compound & symmetry & system & functional & remark & total magnetic moment per atom [μ_B/atom] \\
\hline
CoAg & P63/mmc & - & DFT-LDA & - & 0.86 \\
BeCo & No. 221 & (110) surface, 14.5 Å thick & LDA (VWN) & - & 0.22 \\
CoCu₂ & No. 225 & (111) surface, 12.8 Å thick & DFT (PBEsol) & doubtful: the cells may differ in a second way, such as a distortion that only some of them made, so their differences needn't come from the stated change & 0.54 \\
FePd & No. 166 & (11-20) surface, 8.2 Å thick & DFT (PBE) & - & 1.66 \\
FeCo₂Ni & No. 123 & (110) surface, 5.2 Å thick & DFT (PBEsol) & - & 1.73 \\
Ru₂Al₃ & - & (001)-oriented slab, ≈14 Å thick, Al → Ti substitution at the outermost Al sites & DFT (PBEsol) & - & 0.06 \\
MgMn₆Ga₃As₃ & No. 187 & - & DFT-LDA & - & 0.89 \\
MnAs & Pnma & (100) surface, 8.1 Å film & DFT (PBE) & - & 1.37 \\
RuTiO₄ & No. 65 & - & WC & - & 0.18 \\
LiAgReI₆ & No. 146 & two-dimensional structure, 1-layer & r2SCAN meta-GGA & - & 0.33 \\
brucite-type H₂CoO₂ & - & two-dimensional structure, 3-layer stack & r2SCAN+rVV10 & - & 0.60 \\
Fe & Im-3m & (001) surface, 13.8 Å film & WC & - & 2.12 \\